Calculations on C15 CaAl2 (space group Fd-3m, #227) (under 1 GPa pressure) with PBEsol (remark: without LO-TO splitting) yield a highest phonon wavenumber at q = 0 (without LO–TO splitting) of 371 cm⁻¹.

Calculations on ScCu2AlO4 (space group C2/m, #12) ((001)-plane biaxial strain: +0.5%) with PBEsol yield an electron band mass of 0.65 m_0.

With PBEsol, we obtain for a two-dimensional structure of V2SiO2 a total magnetic moment per atom of 0.18 Bohr magnetons per atom.

Calculations on SnGa (space group Aem2, #39) with PBE yield an atomic volume of 26.6 Å^3/atom.

Calculations on Si7Ge3Sn4 (space group Imm2, #44) with PET-OMat-S (machine-learned potential) yield a formation energy from the elements of 0.12 eV per atom.

With PBE+D4, we obtain for ordered Mg0.375Cd0.125Zn0.5O (space group Pm, #6) a hole effective mass mh* harmonically averaged over directions of 0.675 m_0.

With LDA, we obtain for Pb2YTaF12 (space group C222, #21) an electron band mass of 3.48 m_0.

With PBE, we obtain for Ag11CuSn4 (space group Amm2, #38) ((001)-plane biaxial strain: +2.4%) a lattice parameter along the a axis of 4.914 Å, a lattice constant b of 12.32 Å, a c of 10.23 Å, a crystallographic density Dx of 9.243 g/cc, a mean nearest-neighbor separation of 2.931 Å and a minimum distance from Sn to its nearest neighbors of 2.924 Å.